Computed values

We ran r²SCAN on Ti7Al13 in P4/mmm and found that its volume is 16 Å³/atom.
We ran r²SCAN on the (30-34) surface of IrPt3Si2 in P-62m and found that its surface energy is 1.6 J/m2.
We ran r²SCAN on intermetallic Mn₄AlBi₄ in I4/m, No. 87 (element: Cu) and found that its mean binding energy of Cu in the voids is -0.31 eV, its swelling on filling with Cu is 17.8 %, its Cu atoms taken up per formula unit is 4 and its energy above rivals once filled with Cu is 206 meV per atom.
We ran r²SCAN on ThPa2C2O3 in R3m and found that its net moment is 0.0 μB/atom.
When Fe₄GeBAs in P4/mbm, No. 127 is calculated with r²SCAN, the largest atomic moment is 2.47 μB, the magnetisation is 1.29 T, the size of the spin polarisation at Fermi level is 51 % and the lead of parallel spins over the best other order is 23 meV per magnetic atom.
When Gd₄VO₄Se₃ in P2/m, No. 10 is calculated with r²SCAN, the largest atomic moment is 6.84 μB, the magnetisation is 0.00 T and the lead of parallel spins over the best other order is -21 meV per magnetic atom.
We ran r²SCAN+U on the (11-6) surface plane of Ni₁₇Rh₂O₂₀ (nickel rhodium oxide) in P-1, No. 2 (on: cation) and found that its adsorption energy of H2O on a metal or metalloid ion is -1.17 eV, its adsorption energy of NH3 on a metal or metalloid ion is -1.67 eV and its adsorption energy of H2O on a metal or metalloid ion less that of NH3 is 0.50 eV.
We ran r²SCAN+rVV10 on Ag₂ZnSiSe₄ in Pc, No. 7 and found that its net moment is 0.0 μB/atom.
We ran r²SCAN+rVV10 on HfCdB in P-3m1 and found that its net moment is 0.0 μB/atom.
When claudetite II (As₂O₃) in P2₁/c, No. 14 is calculated with HSE, the calculated band gap is 5.2 eV. When As2O3 (P21/c) is measured, the band gap is 4.0 eV (monoclinic).
When KCu₅S₃ (potassium copper sulfide) in C2/c, No. 15 is calculated with r²SCAN, the energy of formation is -0.4 eV/atom.
We ran r²SCAN on the (-125) surface plane of Mg₅Sb₄O₁₅ in P1, No. 1 (remark: may be polar) and found that its surface energy is 1.6 J/m2.
We ran r²SCAN on SrLa5Al8Th2O24 in P-4m2 and found that its shear modulus is 118 GPa and its Young's modulus is 296 GPa.
When the (10-1) surface of RbAgZrTe2S in P21/m is calculated with r²SCAN, the surface energy is 0.2 J/m2.
When Ba₂Os₂Cu₄P₅ (barium osmium copper phosphide) in I4/mmm, No. 139 is calculated with r²SCAN, the volume is 18 Å³/atom.
We ran r²SCAN+rVV10 on WO3 in Pnma and found that its density is 7.86 g/cm³, its energy above competing phases is 72 meV/atom and its cohesive energy is 6.50 eV/atom. When WO3 (P21/c) is measured, the cohesive energy is 2439.8 kJ/mol (standard enthalpy of atomisation at 298 K). When WO3 (monoclinic, P21/c) is measured, the density is 7.2 g/cm³.
We ran r²SCAN+U on Na₃WO₅ (sodium tungsten oxide) in P2₁/c, No. 14 and found that its shear modulus is 20 GPa and its Young's modulus is 51 GPa.
When the (331) surface plane of half-Heusler HfPtSn is calculated with r²SCAN (remark: may be polar), the surface energy is 2.0 J/m2.
We ran r²SCAN+rVV10 on Cs₃Ba₂Ca₈Ge₄As₂ in I4/mmm, No. 139 (remark: the magnetic order is undecided) and found that its net moment is 0.0 μB/atom.
We ran r²SCAN+rVV10 on the (110) surface plane of spinel CuIr₂S₄ and found that its surface energy is 1.3 J/m2.
We ran HSE on TlPbF₃ (thallium lead fluoride) in Pnma, No. 62 and found that its energy of formation is -2.1 eV/atom.
We ran HSE on In2GaAlAs4 in Pc and found that its calculated least direct gap is 1.20 eV and its calculated band gap with spin-orbit coupling is 1.09 eV.
When CdZnGe₂O₆ in R-3, No. 148 is calculated with r²SCAN, the energy of formation is -1.7 eV/atom.
When the (12-1) surface plane of Ni₁₂In₆TaTe₁₂ (nickel indium tantalum telluride) in P2₁/m, No. 11 (no spin) is calculated with r²SCAN+rVV10, the surface energy is 0.8 J/m2.